Calculated properties

Formula & System & Method & Remark & Result \\
\hline
single K atom on freestanding pristine monolayer WSe$_{2}$ in the 1H phase & at the site where it adsorbs & r2SCAN+rVV10 & - & net Bader charge of K 0.89 e; minimum K–Se distance 3.20 angstrom \\
K adatom on free-standing graphene with a divacancy having 4 edge C atoms substituted by N & at the site where it adsorbs & r2SCAN+rVV10 & - & net Bader charge of K 0.87 e; minimum K–N distance 2.62 angstrom \\
one K atom on free-standing monolayer 1T-PtSe2 with one Pt vacancy & where it lands from above & r2SCAN+rVV10 & - & net Bader charge of K 0.87 e; local magnetic moment on the K atom from Hirshfeld partitioning 0.01 μB; net spin magnetization 1 μB; minimum K–Se distance 3.15 angstrom \\
one K atom on free-standing pristine monolayer 1T-PtS2 & where it lands & r2SCAN+rVV10 & - & net Bader charge of K 0.89 e; minimum K–S distance 3.12 angstrom \\
single K atom on freestanding pristine monolayer WS$_{2}$ in the 1H phase & at the site where it adsorbs & r2SCAN+rVV10 & - & net Bader charge of K 0.90 e; minimum K–S distance 3.10 angstrom \\
K on Ta's site in amorphous Ru50Ta50 & mean over sites & r²SCAN & a learned potential made the glass & net Bader charge of K 0.52 e; Bader volume of K 13.2 Å3; m_K 0.0 μB; NN distance around K 2.72 angstrom \\
amorphous MgSiO$_{3}$ with one added K atom & charge q = +1, average of all cells & r²SCAN & a learned potential made the glass & Bader net charge q$_{B}$ of K at the top of the migration barrier 0.84 e; net spin moment at the transition state of migration 0 μB; d$_{min}$(K–X), X = any atom, migration saddle point 2.43 angstrom; transition-state strain energy of the glass matrix for migration 2.05 eV \\
one K atom on free-standing monolayer h-BN with a divacancy & where it lands & r2SCAN+rVV10 & - & net Bader charge of K 0.87 e; local magnetic moment on the K atom from Hirshfeld partitioning 0.00 μB; net spin magnetization 1 μB; minimum K–N distance 2.61 angstrom \\
additional K atom in phosphosilicate glass (PSG) containing one P atom for every eight Si atoms & charge state +1, averaged over the lowest-energy site in each cell & r²SCAN & the glass is a bond-switching model & net Bader charge of K 0.91 e; net spin magnetization 0 μB \\
amorphous La$_{2}$O$_{3}$ with one added K atom & charge q = +1, average of all cells & r²SCAN & a learned potential made the glass & Bader charge of K at the start of migration 0.80 e; M$_{tot}$ at the migration IS 0 μB; d$_{min}$(K–X), X = any atom, migration initial state 2.50 angstrom; elastic strain energy of the glass network at the start of migration -0.81 eV \\
single K adatom on a free-standing pristine 1T-SnS$_{2}$ monolayer & at the site where it adsorbs & r2SCAN+rVV10 & - & net Bader charge of K 0.90 e; minimum K–S distance 3.13 angstrom \\